First-principles data

a-Ge20S48Sb5Te27; r2SCAN+rVV10 (remark: a learned potential made the glass; this method failed its lab check; its conductivities tend to be low); Allen-Feldman thermal conductivity at 100 K: 0.122 W/m·K; Allen-Feldman thermal conductivity at 150 K: 0.131 W/m·K; Allen-Feldman thermal conductivity at 200 K: 0.136 W/m·K; Allen-Feldman thermal conductivity at 250 K: 0.139 W/m·K; Allen-Feldman thermal conductivity at 400 K: 0.142 W/m·K; Allen-Feldman thermal conductivity at 500 K: 0.143 W/m·K
a-Si0.5Ge0.22Ti0.22Ba0.06O1.94; r2SCAN+rVV10 (remark: a learned potential made the glass); constant-volume specific heat (harmonic approximation, 100 K): 0.241 J/(g K); constant-volume specific heat (harmonic approximation, 150 K): 0.361 J/(g K); constant-volume specific heat (harmonic approximation, 200 K): 0.458 J/(g K); constant-volume specific heat (harmonic approximation, 250 K): 0.537 J/(g K); constant-volume specific heat (harmonic approximation, 300 K): 0.601 J/(g K); constant-volume specific heat (harmonic approximation, 400 K): 0.695 J/(g K)
B14Fe76Zr10 amorphous alloy; r²SCAN (remark: a learned potential made the glass); specific mass: 7.33 g/cm3
a-Sn0.5Si0.3Ge0.2O2; r2SCAN+rVV10 (remark: a learned potential made the glass); average Born effective charge of Ge: 3.51 e; average Born effective charge of O: -1.84 e; average Born effective charge of Si: 3.41 e; average Born effective charge of Sn: 3.89 e
B35Fe59Ga6 amorphous alloy; r²SCAN (remark: a learned potential made the glass; this method failed its lab check); phononic thermal conductivity kph at room temperature: 0.82 W/m·K
a-Si0.41Y0.37Sc0.15Al0.07O1.705; HSE (remark: a learned potential made the glass); theoretical bandgap energy with band tails included: 5.667 eV
Ca0.7Mg0.2La0.1 amorphous alloy; r²SCAN (remark: a learned potential made the glass); electrical resistivity at room temperature from the Kubo-Greenwood formula: 110 μΩ cm
a-La0.39Ti0.37Si0.24O1.805; r2SCAN+rVV10 (remark: a learned potential made the glass); constant-volume specific heat (harmonic approximation, 500 K): 0.566 J/(g K); constant-volume specific heat (harmonic approximation, 600 K): 0.589 J/(g K)
a-Sn0.39Hf0.21In0.2Mg0.2O1.7; r2SCAN+rVV10 (remark: a learned potential made the glass); gravimetric density: 6.904 g/cm3; Young's modulus of elasticity: 131.094 GPa; ⟨CN_cation⟩: 5.801; avg. bond length: 2.090 Å; formation energy: -2.397 eV/atom
a-Ge35S33Sb32; r2SCAN+rVV10 (remark: a learned potential made the glass); specific mass: 4.64 g/cm3
a-C0.38Si0.37H0.25 (density 1.793 g/cm³); r2SCAN+rVV10 (remark: a learned potential made the glass); pressure P: -2.1 GPa
a-As39Si29Te32; r2SCAN with HSE06's shift (remark: a learned potential made the glass; this method failed a lab check: Tauc gap, between like materials); theoretical Tauc optical gap: 0.981 eV
a-Si0.74Al0.18Y0.08O1.87; r²SCAN (remark: a learned potential made the glass); low-frequency dielectric constant: 5.135
a-Si0.5Y0.29La0.21O1.75; r2SCAN+rVV10 (remark: a learned potential made the glass; this method failed its lab check; its conductivities tend to be low); Allen-Feldman thermal conductivity at 100 K: 0.383 W/m·K; Allen-Feldman thermal conductivity at 150 K: 0.503 W/m·K; Allen-Feldman thermal conductivity at 200 K: 0.582 W/m·K; Allen-Feldman thermal conductivity at 250 K: 0.637 W/m·K; Allen-Feldman thermal conductivity at 400 K: 0.731 W/m·K; Allen-Feldman thermal conductivity at 500 K: 0.764 W/m·K
a-Zr0.49Hf0.28Ta0.23O2.115; r2SCAN+rVV10 (remark: a learned potential made the glass; this method failed its lab check; its conductivities tend to be low); Allen-Feldman thermal conductivity at 600 K: 1.03 W/m·K
a-Ge26Se7Te67; r2SCAN+rVV10 (remark: a learned potential made the glass; this method failed its lab check; its conductivities tend to be low); Allen-Feldman thermal conductivity at 100 K: 0.120 W/m·K; Allen-Feldman thermal conductivity at 150 K: 0.124 W/m·K; Allen-Feldman thermal conductivity at 200 K: 0.126 W/m·K; Allen-Feldman thermal conductivity at 250 K: 0.127 W/m·K; Allen-Feldman thermal conductivity at 400 K: 0.128 W/m·K; Allen-Feldman thermal conductivity at 500 K: 0.128 W/m·K
a-Si0.79Ba0.21OxNy (N/(N+O) = 0.61); r2SCAN with HSE06's shift (remark: a learned potential made the glass); theoretical Tauc optical gap: 4.482 eV; n at 633 nm: 1.857
a-Ge27S21Se26Te26; r2SCAN+rVV10 (remark: a learned potential made the glass; this method failed its lab check; its conductivities tend to be low); Allen-Feldman thermal conductivity at 600 K: 0.131 W/m·K
a-Si0.77Sr0.14Mg0.09O1.77; r2SCAN+rVV10 (remark: a learned potential made the glass); optical dielectric constant: 2.33; εs: 5.59
B6C7Co70P17 amorphous alloy; r²SCAN (remark: a learned potential made the glass); specific mass: 7.77 g/cm3
a-Ta0.72Zr0.28O2.36; r2SCAN+rVV10 (remark: a learned potential made the glass); average Born effective charge of O: -2.54 e; average Born effective charge of Ta: 6.22 e; average Born effective charge of Zr: 5.40 e
a-Zn0.73Ga0.14In0.07Sn0.06O1.165; r²SCAN (remark: a learned potential made the glass); low-frequency dielectric constant: 12.934
a-Si0.73Zr0.12Ti0.09B0.06O1.97; r2SCAN+rVV10 (remark: a learned potential made the glass; this method failed its lab check; its conductivities tend to be low); Allen–Feldman thermal conductivity κAF at room temperature: 0.787 W/m·K; α(300 K): 0.446 mm²/s
a-Hf0.72Si0.28OxNy (N/(N+O) = 0.5); r2SCAN+rVV10 (remark: a learned potential made the glass; this method failed its lab check; its conductivities tend to be low); Allen-Feldman thermal conductivity at 600 K: 0.860 W/m·K